ωB97M-V//ωB97X-D3(BJ) run on the gas-phase dissociation MgCp(OtBu) → MgCp + OtBu (remark: not checked against measurements) finished: bond dissociation energy at 0 K = 4.21 eV
ωB97M-V//ωB97X-D3(BJ) run on the gas-phase dissociation GeMe3(NiPr2) → GeMe2(NiPr2) + CH3 (remark: not checked against measurements) finished: bond dissociation energy at 0 K = 3.28 eV
ωB97M-V//ωB97X-D3(BJ) run on ScCl₃·THF(g) → ScCl₂·THF(g) + Cl(g), thf: tetrahydrofuran (remark: not checked against measurements) finished: bond dissociation energy at 0 K = 5.21 eV
r2SCAN-D4//ωB97X-D3(BJ) run on gas-phase dissociation Co(CO)2(NO)(thf) → Co(CO)2(thf) + NO, thf: tetrahydrofuran (remark: not checked against measurements) finished: bond dissociation energy at 0 K = 2.41 eV
r2SCAN-D4//ωB97X-D3(BJ) run on gas-phase dissociation Ge(NH2)(dmamp) → Ge(NH2) + dmamp, dmamp: 1-dimethylamino-2-methyl-2-propoxo (remark: not checked against measurements) finished: bond dissociation energy at 0 K = 3.79 eV
CCSD(T)//ωB97X-D3(BJ) run on gas-phase dissociation MoCl(NCMe)2 → MoCl(NCMe) + MeCN, NCMe: acetonitrile (remark: not checked against measurements; some of this molecule's thresholds have a large triples correction; a ground state's spin is unsure) finished: bond dissociation energy at 0 K = 1.96 eV
B2GP-PLYP-D3(BJ)//ωB97X-D3(BJ) run on the gas-phase dissociation WCl5(py) → WCl5 + pyridine, py: pyridine (remark: not checked against measurements) finished: bond dissociation energy at 0 K = 1.45 eV
B2GP-PLYP-D3(BJ)//ωB97X-D3(BJ) run on gas-phase dissociation LaH(iPr)2 → La(iPr)2 + H (remark: not checked against measurements) finished: bond dissociation energy at 0 K = 2.88 eV
r2SCAN-D4//ωB97X-D3(BJ) run on the gas-phase dissociation Te(tBu)Cl → Te(tBu) + Cl (remark: not checked against measurements) finished: bond dissociation energy at 0 K = 2.74 eV
B2GP-PLYP-D3(BJ)//ωB97X-D3(BJ) run on gas-phase dissociation MoO2(NH2)(iPr-amd) → MoO2(NH2) + iPr-amd, iPr-amd: N,N'-diisopropylacetamidinato (remark: not checked against measurements) finished: bond dissociation energy at 0 K = 4.19 eV
r2SCAN-D4//ωB97X-D3(BJ) run on gas-phase dissociation TeCl(OSiMe3) → TeCl + OSiMe3 (remark: not checked against measurements) finished: bond dissociation energy at 0 K = 2.68 eV
CCSD(T)//ωB97X-D3(BJ) run on gas-phase dissociation ZrF4(NCMe) → ZrF3(NCMe) + F, NCMe: acetonitrile (remark: not checked against measurements) finished: bond dissociation energy at 0 K = 6.47 eV
CCSD(T)//ωB97X-D3(BJ) run on the gas-phase dissociation WFCl5 → WFCl4 + Cl (remark: not checked against measurements; some of this molecule's thresholds have a large triples correction) finished: bond dissociation energy at 0 K = 2.17 eV
PBE0-D3(BJ)//ωB97X-D3(BJ) run on gas-phase dissociation ScEt2(NH2) → ScEt2 + NH2 (remark: not checked against measurements) finished: bond dissociation energy at 0 K = 4.30 eV
CCSD(T)//ωB97X-D3(BJ) run on cleavage of the ZnCl–NC₄H₈ bond in gas-phase ZnCl(NC₄H₈), ligand: pyrrolidino (remark: not checked against measurements) finished: bond dissociation energy at 0 K = 3.08 eV
r2SCAN-D4//ωB97X-D3(BJ) run on the gas-phase dissociation WCl5(NEt2) → WCl5 + NEt2 (remark: not checked against measurements) finished: bond dissociation energy at 0 K = 2.19 eV
r2SCAN-D4//ωB97X-D3(BJ) run on gas-phase dissociation SeMe(OtBu) → SeMe + OtBu (remark: not checked against measurements) finished: bond dissociation energy at 0 K = 2.14 eV
ωB97M-V//ωB97X-D3(BJ) run on gas-phase dissociation LaCl3(NMe3) → LaCl2(NMe3) + Cl (remark: not checked against measurements) finished: bond dissociation energy at 0 K = 5.75 eV
ωB97M-V//ωB97X-D3(BJ) run on gas-phase dissociation PCl2(hmds) → PCl(hmds) + Cl, hmds: bis(trimethylsilyl)amido (remark: not checked against measurements) finished: bond dissociation energy at 0 K = 3.45 eV
r2SCAN-D4//ωB97X-D3(BJ) run on gas-phase dissociation LaCl3(NMe3) → LaCl3 + NMe3 (remark: not checked against measurements) finished: bond dissociation energy at 0 K = 1.44 eV
CCSD(T)//ωB97X-D3(BJ) run on gas-phase dissociation InCl(OtBu) → InCl + OtBu (remark: not checked against measurements) finished: bond dissociation energy at 0 K = 1.21 eV
ωB97M-V//ωB97X-D3(BJ) run on gas-phase dissociation Ti(CH2Ph)Cl3 → TiCl3 + CH2Ph (remark: not checked against measurements) finished: bond dissociation energy at 0 K = 1.70 eV
CCSD(T)//ωB97X-D3(BJ) run on the gas-phase dissociation RhCp(N2) → Rh(N2) + Cp (remark: not checked against measurements; some of this molecule's thresholds have a large triples correction; a ground state's spin is unsure) finished: bond dissociation energy at 0 K = 3.34 eV
CCSD(T)//ωB97X-D3(BJ) run on gas-phase dissociation InMe3(NHMe2) → InMe2(NHMe2) + CH3 (remark: not checked against measurements) finished: bond dissociation energy at 0 K = 2.86 eV
PBE0-D3(BJ)//ωB97X-D3(BJ) run on gas-phase dissociation CoCp(C2Me2) → CoCp + MeC≡CMe, C2Me2: 2-butyne (remark: not checked against measurements; a ground state's spin is unsure) finished: bond dissociation energy at 0 K = 2.09 eV
PBE0-D3(BJ)//ωB97X-D3(BJ) run on the gas-phase dissociation InCl2(iPr-amd) → InCl2 + iPr-amd, iPr-amd: N,N'-diisopropylacetamidinato (remark: not checked against measurements) finished: bond dissociation energy at 0 K = 3.53 eV
CCSD(T)//ωB97X-D3(BJ) run on cleavage of the FeF(CO)₂–CO bond in gas-phase FeF(CO)₃ (remark: not checked against measurements; some of this molecule's thresholds have a large triples correction; a ground state's spin is unsure; spin-contaminated) finished: bond dissociation energy at 0 K = 0.93 eV
CCSD(T)//ωB97X-D3(BJ) run on gas-phase dissociation Se(OH)(OtBu) → Se(OtBu) + OH (remark: not checked against measurements) finished: bond dissociation energy at 0 K = 2.89 eV
CCSD(T)//ωB97X-D3(BJ) run on gas-phase Ru(allyl)(CO)₂ → Ru(CO)₂ + allyl (remark: not checked against measurements) finished: bond dissociation energy at 0 K = 3.13 eV
r2SCAN-D4//ωB97X-D3(BJ) run on gas-phase dissociation SbCl2(OSiMe3) → SbCl2 + OSiMe3 (remark: not checked against measurements) finished: bond dissociation energy at 0 K = 3.68 eV
ωB97M-V//ωB97X-D3(BJ) run on the gas-phase dissociation SbCl3(thf) → SbCl2(thf) + Cl, thf: tetrahydrofuran (remark: not checked against measurements) finished: bond dissociation energy at 0 K = 3.43 eV
CCSD(T)//ωB97X-D3(BJ) run on gas-phase dissociation Ru(CO)(PMe3) → Ru(PMe3) + CO (remark: not checked against measurements; some of this molecule's thresholds have a large triples correction; a ground state's spin is unsure) finished: bond dissociation energy at 0 K = 2.37 eV